Computed values

crystal & symmetry & method & formation enthalpy [eV per atom] \\
\hline
CsLiWO4 & F-43m & r2SCAN & -2.42 \\
GeBi2S2Te2 & Imm2 & MACE-MPA-0 (machine-learned potential) & -0.15 \\